rocksalt germanium monosulfide (Fm-3m, #225) by PET-OMat-S (machine-learned potential) => polycrystalline longitudinal sound velocity 5.126 km s⁻¹, S-wave velocity of the polycrystalline material 2.942 km s⁻¹, Debye temperature from elastic constants 357.9 K
B6N5P (Cm, #8), under biaxial strain of +2% in the (010) plane, other dimensions fixed by GFN1-xTB (tight binding) => elastic strain energy 13.98 meV per atom, average in-plane stress (tensile positive) 15.57 GPa
rhombohedral barium titanate (R3m, #160) by GW (G0W0@LDA) => calculated energy gap 3.94 eV; vs expt.: BaTiO3 (P4mm): band gap = 3.2 eV (undoped)
Mo3O5Se4 (Amm2) by GGA-PBEsol => density of states N(E) averaged over approximately EF ± 0.4 eV 0.350 states/eV per atom
Pd8Ge3Si (Pmm2) by r²SCAN => volume 14.8 Å3/atom
ZnMg2CdTe4 (Cm, #8) by r²SCAN => calculated smallest direct gap 1.933 eV
Cs3NbAl2C3 (P-62m), +2.25% shear strain between [1-100] and [11-20] by RPBE (remark: doubtful: so small a gap may close between the k-points) => calculated energy gap 0.03 eV
NbTiN2 (Imma, #74) by r²SCAN => volume 10.2 Å3/atom